Calculated properties

| Crystal | Symmetry | Case | Theory | Remark | Result |
|---|---|---|---|---|---|
| MgIn3Sn2 | - | (010)-oriented film, ~14 Å thick, indexed on the ordered crystal's axes | DFT (LDA) | - | vacuum work function 4.39 eV |
| rock-salt YN | Fm-3m | Pb substituting for Y, 1 in 16 | DFT (LDA) | doubtful: it includes the strain energy of another functional's geometry | substitution energy E_sub 6.01 eV |
| LaPdGa | P-6m2 | Al-for-Ga substitution, 1 out of 12 | DFT (PBEsol) | - | density of electronic states g(E) within roughly 0.4 eV on either side of the Fermi level 0.770 states/eV per atom |
| SnSi9 | I-4 | neutral native Si interstitial, 30-site supercell | DD-r2SCANH | doubtful | total magnetization of the cell 0.000 μ_B |
| CoAg2Cu | R3m | - | hybrid DFT (HSE06) | - | density of electronic states g(E) within roughly 0.2 eV on either side of the Fermi level 0.283 states/eV per atom; spin polarization near the Fermi level -16.00 %; maximum spin magnetic moment on a single atom 1.963 μ_B |
| YPtP | P-6m2 | Sc substituting for Y, 1 in 12 | DFT (LDA) | doubtful: it includes the strain energy of another functional's geometry | substitution energy E_sub 0.58 eV |
| Ti4AuSbN2 | P-6m2 | neutral N vacancy, 32-atom host supercell, chemical potentials taken from the elemental phases | DFT (PBEsol) | - | formation enthalpy 4.12 eV |
| V4AuAlC2 | P-6m2 | neutral Au-on-Al antisite defect, 32-site supercell | MGGAC | - | density of electronic states g(E) within roughly 0.4 eV on either side of the Fermi level 0.557 states/eV per atom |
| Ni3Ga2Al | P4/mmm | (110) surface, 4.0 Å film | DFT (r2SCAN) | - | computed band-gap energy 0.00 eV |
| SrHf3As4 | P63/mmc | neutral As vacancy (next to 6 Hf), 48-site supercell | HISS | - | density of electronic states g(E) within roughly 0.4 eV on either side of the Fermi level 0.266 states/eV per atom |
| Ti2CoNiGe2 | Pmc21 | - | DFT (PBEsol) | - | density of electronic states g(E) within roughly 0.4 eV on either side of the Fermi level 0.737 states/eV per atom |
| ScW(001) slab | P4/nmm | 7.5 Å thick | hybrid DFT (HSE06) | - | vacuum work function 2.97 eV |
| Zr2TiGeO8 | Imm2 | - | TPSSh | - | computed largest energy gap near the Fermi level 3.178 eV; computed E_LUMO − E_HOMO 3.178 eV |
| NbIr4Al5 | P4/mmm | Sn substituting for Al (site 3 of 3), 1 in 20 | DFT (r2SCAN) | - | substitution energy E_sub 3.25 eV |
| In3AsSSe2(100) slab | Pmn21 | 4.1 Å thick | BEEF-vdW | - | CBM depth below vacuum 4.05 eV |
| Ge2SSe | Pmc21 | ultrathin sheet, 3L | DFT (LDA) | - | hole effective mass (harmonic mean over directions) 0.218 m_0 |